orthorhombic molybdic anhydride in Cmcm, no. 63, -1% uniaxial strain along [010] / r2SCAN+rVV10 / E<sub>strain</sub>: 0.346 meV per atom / uniaxial stress (tension positive): -0.431 GPa